V_O–Cl complex near the a-Al2O3/bixbyite In2O3(001) interface, in bixbyite In2O3, 7.3 Å from interface 1; DFT (r2SCAN) (remark: one site in one model; not checked against measurements); ΔEr (exothermic if negative) for passivation with Cl2 molecules as the atom source or sink, at εF = midgap of In2O3 (bixbyite): -0.66 eV; passivation reaction energy (negative if exothermic) from HCl, releasing 1/2 H2 (Fermi level at mid-gap of bixbyite In2O3): 0.31 eV
O vacancy with added Cl near the amorphous HfO2/amorphous InGa3Zn2O8 interface, a-InGa3Zn2O8 side of interface 1, d = 0.7 Å; hybrid DFT (HSE06) (remark: one site in one model; a nearby site is lower; a lower state of another sort isn't counted; a lower structure may be missing; not checked against measurements); defect passivation energy, Cl2 molecule reference, mid-gap Fermi level of amorphous InGa3Zn2O8 (negative = energy released): 0.13 eV; energy change on passivation from HCl, evolving 1/2 H2, with the Fermi level at midgap of amorphous InGa3Zn2O8 (exothermic < 0): 1.11 eV
O vacancy with added Cl near the amorphous SiO2/amorphous InGaZnO4 interface, a-InGaZnO4 side of interface 1, d = 0.8 Å; hybrid DFT (HSE06) (remark: one site in one model; a lower structure may be missing; not checked against measurements); defect passivation energy, Cl2 molecule reference, mid-gap Fermi level of amorphous InGaZnO4 (negative = energy released): -0.57 eV; energy change on passivation from HCl, evolving 1/2 H2, with the Fermi level at midgap of amorphous InGaZnO4 (exothermic < 0): 0.41 eV
a Si dangling bond (backed by three N) with added Cl near the interface of SiO2 on Si3N4, 2.0 Å into the amorphous Si3N4 from interface 1; DFT (r2SCAN) (remark: one site in one model; the site was built around H, so may be tight; a lower structure may be missing; not checked against measurements); defect passivation energy, Cl2 molecule reference, mid-gap Fermi level of amorphous Si3N4 (negative = energy released): -3.33 eV; energy change on passivation from HCl, evolving 1/2 H2, with the Fermi level at midgap of amorphous Si3N4 (exothermic < 0): -2.36 eV
Si dangling bond (backed by two Si and one O) with added Cl near the interface of HfO2/SiO2 on Si(001), in the silicon, 0.6 Å away from interface 1 with SiO2, top (001) face; hybrid DFT (HSE06) (remark: one site in one model; the site was built around H, so may be tight; a lower structure may be missing; not checked against measurements); passivation reaction energy referenced to molecular Cl2 (EF at Si mid-gap, negative = exothermic): -2.51 eV; HCl passivation energy E_pass with 1/2 H2 evolved (EF = Ev + Eg/2 of Si, exothermic if negative): -1.53 eV
Ga dangling bond (backed by two As and one O) with added Cl near the interface of Al2O3 on cation-terminated In0.5Ga0.5As(001), 0.4 Å deep in In0.5Ga0.5As, from interface 1 at its cation-terminated top (001) face bordering Al2O3; DFT (r2SCAN) (remark: one site in one model; the site was built around H, so may be tight; a lower structure may be missing; not checked against measurements); energy of reaction for passivation, with the atomic chemical potential fixed by Cl2 molecules and EF at the centre of the In0.5Ga0.5As band gap (negative if energy is released): -2.33 eV; passivation reaction energy (negative if exothermic) from HCl, releasing 1/2 H2 (Fermi level at mid-gap of In0.5Ga0.5As): -1.36 eV
Si dangling bond (backed by two O and one Si) with added Cl near the interface of SiO2 on Si0.75Ge0.25(110) strained to Si, a-SiO2 side of interface 1, d = 1.4 Å; DFT (r2SCAN) (remark: one site in one model; the site was built around H, so may be tight; a lower structure may be missing; not checked against measurements); energy of reaction for passivation, with the atomic chemical potential fixed by Cl2 molecules and EF at the centre of the Si0.75Ge0.25 band gap (negative if energy is released): -2.91 eV; passivation reaction energy (negative if exothermic) from HCl, releasing 1/2 H2 (Fermi level at mid-gap of Si0.75Ge0.25): -1.94 eV
O vacancy with added Cl near the amorphous Al2O3/amorphous InGaZnO4 interface, a-Al2O3 side of interface 1, d = 1.2 Å; DFT (r2SCAN) (remark: one site in one model; includes a wider rearrangement of the stack; a lower structure may be missing; not checked against measurements); defect passivation energy, Cl2 molecule reference, mid-gap Fermi level of amorphous InGaZnO4 (negative = energy released): -0.29 eV; energy change on passivation from HCl, evolving 1/2 H2, with the Fermi level at midgap of amorphous InGaZnO4 (exothermic < 0): 0.67 eV
threefold-coordinated Ge site (two Ge neighbors, one O neighbor) with Cl added to its dangling bond near the Al2O3/Ge(001) boundary, in the germanium, 0.8 Å away from interface 1 with Al2O3, top (001) face; HISS (remark: one site in one model; the site was built around H, so may be tight; a lower structure may be missing; not checked against measurements); passivation reaction energy referenced to molecular Cl2 (EF at Ge mid-gap, negative = exothermic): -1.89 eV; HCl passivation energy E_pass with 1/2 H2 evolved (EF = Ev + Eg/2 of Ge, exothermic if negative): -0.87 eV
silicon dangling bond with three silicon neighbors after chlorine addition, close to the interface of HfO2 with Si(001), 0.7 Å from the bottom HfO2/Si(001) interface (interface 2), on the Si side; HISS (remark: one site in one model; the site was built around H, so may be tight; a lower structure may be missing; the passivant also bonds to other atoms; not checked against measurements); passivation reaction energy referenced to molecular Cl2 (EF at Si mid-gap, negative = exothermic): -2.63 eV; HCl passivation energy E_pass with 1/2 H2 evolved (EF = Ev + Eg/2 of Si, exothermic if negative): -1.61 eV
O vacancy with added Cl near the amorphous HfO2/amorphous InGaZn4O7 interface, a-InGaZn4O7 side of interface 1, d = 0.6 Å; HISS (remark: one site in one model; a nearby site is lower; a lower state of another sort isn't counted; includes a wider rearrangement of the stack; a lower structure may be missing; not checked against measurements); defect passivation energy, Cl2 molecule reference, mid-gap Fermi level of amorphous InGaZn4O7 (negative = energy released): -0.41 eV; energy change on passivation from HCl, evolving 1/2 H2, with the Fermi level at midgap of amorphous InGaZn4O7 (exothermic < 0): 0.61 eV
Si dangling bond (backed by three O) with added Cl near the interface of SiO2 on Si(001), a-SiO2 side of interface 1, d = 3.1 Å; DFT (r2SCAN) (remark: one site in one model; the site was built around H, so may be tight; a lower structure may be missing; not checked against measurements); passivation reaction energy referenced to molecular Cl2 (EF at Si mid-gap, negative = exothermic): -3.80 eV; HCl passivation energy E_pass with 1/2 H2 evolved (EF = Ev + Eg/2 of Si, exothermic if negative): -2.83 eV